Within DFT (r2SCAN), WBe3 [R-3m] is found to have a ΔHf of -0.22 eV per atom.
Within r2SCAN+rVV10, As7 Ga1 S48 Sb24 [Cm, No. 8] is found to have an average volume per atom of 24.4 A^3/atom.
Ca1 Ge2 O7 Zr1 [C2, No. 5] was studied in hybrid DFT (HSE06), where its total magnetic moment per atom equals 0.00 μB per atom.
Within hybrid DFT (HSE06), Sr2TaN3 [C2/c] is found to have a calculated minimum direct band gap of 3.55 eV.
The (10-1) face of Pd5 Se4 [P21/c, No. 14] was studied in r2SCAN+rVV10, where its E_vac − EF equals 5.28 eV.
Within DFT (r2SCAN), Cr1 I6 Nb1 [R3, No. 146] is found to have a ΔHf of -0.62 eV per atom.
S7 Sc5 [C2/m, No. 12] was studied in r2SCAN+rVV10, where its incompressibility equals 93 GPa.
Within DFT (r2SCAN), Ge1 Rh1 Zr1 [Pnma, No. 62] is found to have a total magnetic moment per atom of 0.00 μB per atom.
Within r2SCAN+rVV10, LiZr2(PO4)3 [P21/c] (remark: with most of the surface rearranged) is found to have a particle elongation (Gibbs–Wulff construction) of 1.02, a flatness of the equilibrium crystal habit of 1.322, a proportion of the equilibrium particle surface occupied by the dominant facet type of 30 %, a weighted surface energy of the Wulff shape of 1.12 J m-2, an E_f of a 5 nm nanoparticle of -2.846 eV per atom and a sphericity Ψ of the equilibrium particle shape of 0.90.
Fe7 Re2 [P-3m1, No. 164] was studied in DFT (r2SCAN), where its average volume per atom equals 12.5 A^3/atom.
The (100) face of Al2 Fe1 Ni5 [Cmmm, No. 65] was studied in DFT (r2SCAN), where its γ_surf equals 2.42 J m-2.
Within DFT (r2SCAN), the (10-12) surface of AlB2-type BaGa2 [P6/mmm] is found to have a γ_surf of 0.80 J m-2.